First-principles data

## chalcopyrite GaAlP2, P on the Al site
HSE06 hybrid DFT results
E(2+/+) - E_VBM: 1.21 eV
E_CBM - E(2+/+): 1.07 eV
E(+/0) - E_VBM: 1.57 eV
E_CBM - E(+/0): 0.72 eV
E(0/−) - E_VBM: 2.07 eV
E_CBM - E(0/−): 0.21 eV

## orthorhombic Sb2Se3 (space group Pnma), Sn on Sb's site, site 4c at 0.03 0.25 0.24
r2SCAN+rVV10 with HSE06 band edges results
remark: further charges may be stable; The perfect crystal gains by a distortion that a defect or a carrier set off in another calculation, so it is probably unstable at 0 K, and these numbers are for the undistorted form
E(0/−) - E_VBM: 0.33 eV
E_CBM - E(0/−): 0.56 eV